WCa2SeO8 [I-4] by r2SCAN -> vt (polycrystal) 2.870 km s⁻¹, θD^el 408.0 K
VTiZr2N4 [I4/mmm] by PBEsol (remark: not the ground state) -> vt (polycrystal) 4.955 km s⁻¹, θD^el 745.7 K
Ga3BP4 [P-4m2] by r2SCAN -> vt (polycrystal) 4.175 km s⁻¹, θD^el 525.7 K
Zn2CdMgSe4 [Amm2] by PBEsol -> vt (polycrystal) 2.035 km s⁻¹, θD^el 233.7 K
Zn2Pd3Ti [P4/mmm] by PBEsol -> vt (polycrystal) 2.499 km s⁻¹, θD^el 345.5 K
WTa2B6 [R-3m] by PBEsol -> vt (polycrystal) 3.827 km s⁻¹, θD^el 610.5 K
VScO4 [P2/c] by PBEsol -> vt (polycrystal) 3.714 km s⁻¹, θD^el 574.5 K
K2AuBr3Cl [Amm2] by PBEsol -> vt (polycrystal) 1.295 km s⁻¹, θD^el 135.2 K
GaAl3Ca4O10 [C2/m] by PBEsol -> vt (polycrystal) 4.232 km s⁻¹, θD^el 620.8 K
Ca2Co3Pt [R-3m] by PBEsol -> vt (polycrystal) 2.441 km s⁻¹, θD^el 324.7 K
CuPt2Ag [Pmmm] by r2SCAN -> vt (polycrystal) 1.597 km s⁻¹, θD^el 218.7 K
Al4Ga3As7 [I-4m2] by PBEsol -> vt (polycrystal) 3.058 km s⁻¹, θD^el 357.0 K